Calculated properties

formula & symmetry & system & method & computed bandgap energy [eV] \\
\hline
Y2Al3Si2 & C2/m & - & OFR2 & 0.00 \\
PdAuIn2 & P4/mmm & - & HSE12 & 0.00 \\
OsCo$_3$V$_4$ & Im$\bar{3}$m, no. 229 & - & PBEsol+DMFT & 0.00 \\
CdPb$_2$S$_3$ & Cmcm, no. 63 & (001) surface plane, thickness t = 5.8 Å & MS1 & 1.68 \\
IrSiTe & P21/c & (100) surface, 17.3 Å film & revTPSS & 0.50 \\
SnGe$_5$ & P2$_1$/m, no. 11 & (001) surface plane, 10.1-Å-thick slab passivated with hydrogen & HISS & 0.86 \\
W8Mo & I4/mmm & (110) surface, 20.0 Å film & rev-vdW-DF2 & 0.00 \\
RhLaGe & C2/m, no. 12 & (001) surface plane, thickness t = 5.2 Å & HSE06 & 0.00 \\
GaRu$_2$V$_2$ & Cmcm, no. 63 & (010) surface plane, thickness t = 10.6 Å & HSE06 & 0.00 \\
GaAg$_2$BS$_4$ & I$\bar{4}$, no. 82 & (100) surface plane, thickness t = 8.2 Å & HSE06 & 2.68 \\
ZnPt$_2$Ge$_2$ & - & (11$\bar{2}$0) surface slab, thickness ≈ 9 Å, indices referred to the ordered cell, Ni substituted for the outermost Pt & PBEsol & 0.00 \\
MgAuIn & F-43m & - & TASK & 0.00 \\